## cubic trigold nitride in Pm-3m
HISS results
remark: without LO-TO splitting
highest optical phonon frequency at Γ: 495 1/cm

## hexagonal SrCdSi in P63/mmc, keeping the SrZnSi lattice
PET-OMat-S (machine-learned potential) results
remark: without LO-TO splitting
highest optical phonon frequency at Γ: 346 1/cm

## beta1-Cu3Al in Fm-3m, +0.75% uniaxial strain along [111]
DFT-HSE06 results
remark: without LO-TO splitting
highest optical phonon frequency at Γ: 282 1/cm

## monoclinic InBiO4 in C2/c
DFT-r2SCAN results
remark: without LO-TO splitting
highest optical phonon frequency at Γ: 640 1/cm